{"compound": "Tm2CaSe4", "space_group": "Pnma", "method": "DFT-HSE06", "remark": "4f levels left out", "calculated electronic band gap [eV]": 1.98}